Calculated properties

formula, space group, theory, result
MgPdAl, Imma, r2SCAN meta-GGA, nearest neighbours (Pd–Al) 2.57 Å; nearest neighbours (Mg–Pd) 2.91 Å
Ti2NbSi, Cmcm, r2SCAN meta-GGA, nearest neighbours (Ti–Si) 2.55 Å; nearest neighbours (Nb–Si) 2.67 Å
TiPdSi, P2₁/m, r2SCAN meta-GGA, nearest neighbours (Pd–Si) 2.38 Å; nearest neighbours (Ti–Si) 2.60 Å
Hf₅CuSn₃, P6₃/mcm, r2SCAN meta-GGA, nearest neighbours (Hf–Cu) 2.66 Å; nearest neighbours (Hf–Hf) 2.90 Å; nearest neighbours (Hf–Sn) 2.93 Å
CaLa₅, P4/mmm, r2SCAN meta-GGA, nearest neighbours (La–La) 3.71 Å; nearest neighbours (Ca–Ca) 3.78 Å
BaIn₄, I4/mmm, r2SCAN meta-GGA, nearest neighbours (In–In) 2.84 Å; nearest neighbours (Ba–In) 3.81 Å
Tm₅NiPb₃, P6₃/mcm, r2SCAN meta-GGA, nearest neighbours (Tm–Ni) 2.68 Å; nearest neighbours (Tm–Pb) 3.12 Å
CaNiSbO(PO4)2, Pnma, r2SCAN+U, nearest neighbours (P–O) 1.52 Å; nearest neighbours (Sb–O) 1.91 Å; nearest neighbours (Ni–O) 2.06 Å; nearest neighbours (Ca–O) 2.33 Å
LaZr4Zn5, P4/mmm, r2SCAN meta-GGA, nearest neighbours (Zr–Zn) 2.83 Å; nearest neighbours (La–Zn) 3.25 Å
KCo₂O₄, Pmmn, r2SCAN+U, nearest neighbours (Co–O) 1.87 Å; nearest neighbours (K–O) 2.62 Å
LiPaSn₂S₅, Cmc2₁, r2SCAN+rVV10, nearest neighbours (Li–S) 2.39 Å; nearest neighbours (Pa–S) 2.62 Å; nearest neighbours (Sn–S) 2.62 Å
Ba₃Mn₂HfO₉, P6₃/mmc, r2SCAN+U, nearest neighbours (Mn–O) 1.91 Å; nearest neighbours (Hf–O) 2.08 Å; nearest neighbours (Ba–O) 2.87 Å